First-principles data

When FeCu5Pt2 (space group I4/mmm, tetragonal) is calculated with rev-vdW-DF2 (remark: not the ground state; doubtful: it includes the strain energy of another functional's geometry), the energy of mixing from Fe3Pt and Cu3Pt in the Pm-3m structure is 36.65 meV/atom.